Simulation summary

compound & space group & theory & remark & mixing energy relative to InSe$_2$ and AlSe$_2$ in the C2/m structure [meV/atom] \\
\hline
Al$_3$InSe$_8$ & Cm, #8 & PBEsol+D3(BJ) & doubtful: it includes the strain energy of another functional's geometry & 17.55 \\